Calculated properties

- Mn$_3$Ni$_2$Zn (No. 164): r2SCAN magnetization M 2.17 μ_B/atom